At the OFR2 level, LiGePSe in R3m (remark: doubtful: the gap is so narrow that the bands may be inverted) shows an electron effective mass m* of 0.10 m_0.
At the DFT-HSE06 level, LaPdSn in P-62m (+4.5% uniaxial strain along [11-20]) (remark: without LO-TO splitting) shows a highest Γ-point phonon frequency of 168 cm⁻¹.
At the M06-SX level, Ta2WRu in Fm-3m shows an electronic density of states near the Fermi level (within about 0.2 eV) of 0.126 states/eV per atom.
At the optB88-vdW level, AgAl2AsSe2 in I-4m2 shows a wavenumber of the lowest-lying optical phonon at the Brillouin zone centre (negative if imaginary) of 33.43 cm⁻¹.
According to PET-OMat-S (machine-learned potential), InAl5P6 in R3 has a wavenumber of the lowest-lying optical phonon at the Brillouin zone centre (negative if imaginary) of 83.41 cm⁻¹.
At the DFT-PBEsol level, CdZn3Se4 in R3m shows a V/N of 23.7 Å3/atom.
According to DFT-HSE06, LuScGe2 in Amm2 (remark: doubtful: it includes the strain energy of another functional's geometry) has a formation energy per atom of -0.88 eV atom⁻¹.
According to MACE-MPA-0 (machine-learned potential), Hf3Ni2IrCu3Al3 in Imm2 has an incompressibility of 159 GPa.